{"compound": "intermetallic LaRh6Sn4", "space_group": "P-6m2, No. 187", "system": "Sn-119 Moessbauer spectrometry", "method": "DFT-r2SCAN", "average Mössbauer isomer shift (IS) referenced to CaSnO3 or SnO2 [mm/s]": 1.60}
{"compound": "intermetallic In3Ga2Bi4", "space_group": "C2/m, No. 12", "method": "r2SCAN+rVV10", "Bader partial charge averaged over In sites [e]": 0.27, "Bader partial charge averaged over Ga sites [e]": 0.08, "Bader partial charge averaged over Bi sites [e]": -0.24}
{"compound": "sodium thallium manganese iodide Na2TlMnI6", "space_group": "R3, No. 146", "method": "DFT-HSE06", "calculated band-gap energy [eV]": 0.23}
{"compound": "intermetallic Ca5Ag2", "space_group": "C2/c, No. 15", "method": "DFT-r2SCAN", "ρλ figure of merit along the worst transport axis [×10⁻¹⁶ Ω m²]": 22.2}
{"compound": "Ba3In6Sn5", "space_group": "Pmmn", "method": "DFT-r2SCAN", "N(EF) [per eV per atom]": 0.31}
{"compound": "C6H8Li2O10S2", "space_group": "P-1", "method": "r2SCAN+rVV10", "valence-band hole effective mass at an angle of 3° to c [m_0]": 4.9, "hole mass 14° off [1−10] [m_0]": 22}
{"compound": "Cs2InSbI6", "space_group": "R-3, No. 148", "method": "r2SCAN+rVV10", "occupied Sb 5s band center relative to the Fermi level [eV]": -9.86, "Sb 5p PDOS per atom integrated over occupied states": 2.6, "I 5p PDOS per atom integrated over occupied states": 5.4, "occupied I 5p band center relative to the Fermi level [eV]": -3.44}
{"compound": "lead chromium fluoride Pb2CrF7", "space_group": "P21/c, No. 14", "method": "r2SCAN+U", "formation energy per atom [eV/atom]": -2.79}